DFT results

transition-state theory on optB88-vdW//r2SCAN+rVV10 predicts that tetrakis(ethylmethylamido)hafnium adsorbed on a full inhibitor layer of (dimethylamino)trimethylsilane (bound by SiMe3(NMe2) + H* → SiC3H9* + C2H7N; 2.5 per nm²), less one molecule per cell, on a-HfO₂ (6.7 OH/nm²) (surface cell area 1.19 nm², p = 10 Pa) (remark: not checked against measurements; crowded by its periodic images; one patch of a glass that a learned potential made; with estimated vibrations) has a lg θ_eq for molecular adsorption at 250 °C, with no reactions considered of -2.4.
rev-vdW-DF2//r2SCAN+rVV10 predicts that the reaction [C4H7O]* + HfCl4 → Cl* + [C4H7O]HfCl3* at a full inhibitor layer of butanal (bound by butanal → C4H7O* + ½ H2; 5.9 per nm²) on bare molybdenum(110) (1.54 nm² surface unit cell) (remark: not checked against measurements; a higher saddle may lie on the way; an unconfirmed saddle) has a ΔE_TS (vs. separated reactants) of 1.48 eV and an activation barrier from the adsorbed state of 1.91 eV.
scalar-relativistic LDA predicts that the carbon–chlorine neutral-atom pair in isolation (lowest electronic state found, relative to the separated-atom limit) (remark: not checked against measurements) has an interaction energy ΔE_int at 1.4 Å of -4.333 eV.
r²SCAN predicts that an O atom (bonded to 3 Ga; 3.09 Å from the defect) at interstitial H (charge -1; as a hydroxyl; nearest metals Ga at 2.3 Å, Ga at 2.6 Å, Ga at 2.7 Å, In at 2.8 Å and Ga at 3.1 Å) in a-In-Ga-O (cation ratio In:Ga = 1:2) (remark: not checked against measurements; a learned potential made the glass; metals trap two of the electrons, and in HSE06 such forms are almost never as stable as charge +1; includes a lasting rearrangement of the glass; without the cell's charged background, about 0.2 eV higher per unit of positive charge; with the core hole its sign may differ) has an initial-state ΔBE(O 1s) vs. the O mean in the defect-free film of 0.42 eV and an O 1s binding energy shift in the initial-state approximation, relative to the same atom without the defect of -0.19 eV.
DD-RSH-CAM gives a Ti-on-Si substitution (Ti(Si)) in 4H-silicon carbide [P6₃mc] (site 2a, first coordination shell 4 × C, average site–C distance 1.88 Å) (remark: this method missed its lab check) a highest thermodynamically stable charge state of 0.00 e and a lowest stable defect charge state of -1 e.
r2SCAN-D4//ωB97X-D3(BJ) predicts that dissociative electron attachment to gas-phase Ru(CO)₃ producing Ru(CO)₂⁻ and CO (remark: not checked against measurements) has an E_th (thermochemical, 0 K) of 0.41 eV.
ωB97M-V/C-PCM//B3LYP-D4 gives the Si wet-etch reaction in which two HF molecules cleave the Si-Si bond of the model cluster Si(SiH₃)₂(OH)-SiH₃ in water (3 additional explicit water molecules, 1 M preassociated etchant, associative pathway) (remark: this method missed its lab check) an overall free-energy barrier ΔG‡ (25 °C, largest climb from the reactants or any earlier minimum) of 118.0 kJ mol⁻¹ and a decadic logarithm of the Eyring–Polanyi rate per bond in s⁻¹ at 25 °C with the pre-formed etchant complex at 1 mol dm⁻³ of -7.9.
DFT-LDA predicts that nitrogen-substituted HfO₂ in the antipolar orthorhombic Pbca structure (3.12% of anion sites substituted, compensating vacancies on 1.56% of oxygen sites) (Hf₃₂O₆₁N₂ supercell, cell shape and volume relaxed to zero stress) (remark: not checked against measurements) has a ΔE relative to the polar Pca2_1 phase of -14.9 meV per formula unit.
HSE06-D3(BJ)//r2SCAN+rVV10 predicts that the etch reaction YF3(s) + 3 Hacac(g) → Y(acac)3(g) + 3 HF(g) of YF₃ (bulk) [Pnma] (remark: only r2SCAN+rVV10 has a lab check's verdict) has a net reaction energy per atom removed of 3.05 eV.
rev-vdW-DF2 on r2SCAN+rVV10 geometries gives one Ti atom on free-standing graphene with a divacancy whose 4 rim atoms are replaced by N and O in turn (remark: the same calculation in r2SCAN+rVV10 missed its lab check) an E_bind at the most favourable binding site, free-atom reference, positive when bound of 5.15 eV, an energy at the top of the pass-through barrier, relative to the atom far from the sheet of -4.79 eV, an energy of the lowest-energy site referenced to the adatom on the pristine sheet of -3.39 eV and a transition-state energy for passing through the sheet, relative to an adatom on the pristine sheet of -3.02 eV.
r²SCAN gives an O atom (bonded to 4 In; 3.01 Å from the defect) at an O vacancy holding one H (charge +1; as H on metal; the missing O was bonded to 3 In and 1 Zn; nearest metals Zn at 1.7 Å, In at 2.2 Å, In at 2.5 Å, In at 2.6 Å and In at 3.4 Å) in In-Ga-Zn oxide (amorphous, 3:1:2 metal atomic ratio) (remark: such values missed their lab check; a learned potential made the glass; includes a lasting rearrangement of the glass) a nuclear quadrupole coupling constant C_Q of ¹⁷O of 1.44 MHz and an electric field gradient asymmetry parameter of 0.72.
r²SCAN gives an O atom (bonded to 2 In and 1 Ga; 3.21 Å from the defect) at an O vacancy (charge 0; the missing O was bonded to 2 In and 1 Ga; nearest metals In at 1.5 Å, In at 1.8 Å, Ga at 1.9 Å, Ga at 3.5 Å and In at 3.6 Å) in a-In-Ga-O (cation ratio In:Ga = 2:1) (remark: such values missed their lab check; a learned potential made the glass) a nuclear quadrupole coupling constant C_Q of ¹⁷O of 5.00 MHz and an electric field gradient asymmetry parameter of 0.41.
GGA-PBEsol predicts that Y-doped layered hexagonal Al₀.₆₇Sc₀.₃₃N (8.33% of cation sites, layers held flat) (pinned to the wurtzite polymorph's (0001) surface mesh, biaxial in-plane strain of 0%, cation disorder from a single Al₂₈Sc₁₆Y₄N₄₈ SQS) (remark: not checked against measurements) has an a-axis length of 3.333 Å and a c of 4.538 Å.
rev-vdW-DF2 gives the reaction Si2* → 2 Si* on Si-terminated C54-TiSi2(111) (remark: not checked against measurements; the surface itself rearranges) a ΔE of reaction with adsorbates at infinite separation of 0.43 eV.
GGA-PBEsol gives LaMg2Ni [Cmcm] (r2SCAN structure, axes a < c < b) a ballistic conductance per unit area across the (111) plane of 0.464 ×10¹⁵ S/m².
HSE06 on r2SCAN geometries gives an extra Ir atom in amorphous SiO2 (charge -1, Fermi level at mid-gap, mean over cells' lowest sites) (remark: not checked against measurements; a learned potential made the glass) an insertion energy relative to an isolated Ir atom of -0.32 eV.
r²SCAN predicts that an O atom (bonded to 2 In and 1 Zn; 3.83 Å from the defect) at interstitial H (charge +1; as a hydroxyl; nearest metals Zn at 2.3 Å, In at 2.4 Å, In at 2.5 Å, Zn at 2.6 Å and In at 3.0 Å) in In-Ga-Zn oxide (amorphous, 5:1:6 metal atomic ratio) (remark: not checked against measurements; a learned potential made the glass; without the cell's charged background, about 0.2 eV higher per unit of positive charge; with the core hole its sign may differ) has an initial-state ΔBE(O 1s) vs. the O mean in the defect-free film of -0.02 eV and an O 1s binding energy shift in the initial-state approximation, relative to the same atom without the defect of 0.07 eV.
rev-vdW-DF2 gives solid C2H6Cl3NOSi (SMILES CN(C)O[Si](Cl)(Cl)Cl) (molecular crystal, space group P21/c, 8 formula units per primitive cell) an average Si–Cl bond length of 2.043 Å, an average Si–O bond length of 1.648 Å, a shortest intermolecular Cl···Cl distance of 3.37 Å, a shortest intermolecular chlorine–oxygen contact distance of 3.15 Å and a shortest intermolecular nitrogen–hydrogen contact distance of 2.75 Å.
HSE predicts that the vacancy-Hf pair (V(Zn)–Hf(In)) in IGZO (InGaZnO₄) [P2/m] (Ga and Zn ordered in rows, charge 0, spin 1/2, on the In site with 6 O at a mean 2.19 Å, about C1 symmetry, nucleus: Ga with 5 O at 1.87 to 2.18 Å, 1.89 Å from the atom with the most spin) (remark: this charge is never the stable one) has a ⁶⁹Ga quadrupole coupling constant of -10.3 MHz, an asymmetry parameter η of 0.55, an atomic spin population (Voronoi partitioning) of -0.009 electrons, a N_s↑ − N_s↓ in the atom's PAW sphere of -0.006 electrons, a local p-channel spin population (PAW-sphere projection) of -0.010 electrons and a d contribution to the site's PAW-sphere spin magnetisation of 0.002 electrons.
HSE06 on r2SCAN geometries predicts that a Ga atom (neighbours O at 1.81, 1.81 and 1.86 Å; nearest metal Ga at 2.72 Å; 1.59 Å from the defect) at an O vacancy (charge +1; the missing O was bonded to 3 Ga; nearest metals Ga at 1.6 Å, Ga at 1.7 Å, Ga at 2.6 Å, Ga at 3.3 Å and Ga at 3.4 Å) in amorphous Ga-Zn oxide (Ga:Zn = 5:1) (remark: a learned potential made the glass; the structure isn't a minimum in HSE06; this form is never the stable one in HSE06) has a N_s↑ − N_s↓ in the atom's PAW sphere of 0.042 electrons, a l = 1 projected spin population in the atom's PAW augmentation sphere of 0.090 electrons and a l = 2 spin population in the atom's PAW augmentation sphere of 0.016 electrons.
RPBE//rev-vdW-DF2 gives CoN [F-43m] (remark: not checked against measurements; has imaginary modes) a ΔE_f of 0.27 eV per atom.
r2SCAN+rVV10 predicts that the removal of one surface atom as AlCl3(g) on initially clean (101̄0) surface of AlN after 1.1 N per nm² have each been replaced by 3 Cl (surface unit cell of 0.93 nm²) (remark: not checked against measurements; an upper bound) has an E_removal (easiest site found, any ligands from the surface) of 7.48 eV.
RPBE on r2SCAN geometries predicts that the recoil ejection of Br from the surface of H-capped Si(111) (one H per first-layer Si) functionalized with 0.9 Br per nm² by displacement of H (topmost Br, bonded to 1 surface Si atom, initial velocity along the outward normal, 1.15 nm² supercell, T = 0 K) (remark: the same calculation in r2SCAN missed its lab check on differences between elements' cohesive energies) has an energy cost of removing a neutral bromine atom with all atomic positions fixed of 3.34 eV.
PBEsol on rescaled r2SCAN geometries gives Cl in an interstitial position (Clᵢ) in tantalum nitride (TaN) [P6̄2m] (Cl_N plus the kicked-out N atom, p_HCl = p_H₂ = 1 bar, competing compounds not considered) (remark: not checked against measurements; the small cell strains the interstitial, raising its energy) a log10 of the equilibrium concentration of dissolved Cl in atoms per host atom at 100 °C of -104.5, a log10 of the equilibrium concentration of dissolved Cl in atoms per host atom at 400 °C of -60.3 and a log10 of the equilibrium concentration of dissolved Cl in atoms per host atom at 800 °C of -39.6.